Computed values

ordered AlP$_{0.25}$As$_{0.25}$Sb$_{0.5}$ (I$\bar{4}$2m) was studied in PBEsol, where its V/N equals 25 Å³/atom.
rock-salt TaC (Fm-3m) (at 4 GPa) was studied in r2SCAN, where its intrinsic resistivity at 300 K equals 19 micro-ohm cm. In experiments on TaC (NaCl type, Fm-3m) at ambient pressure, the resistivity is 30 μΩ cm.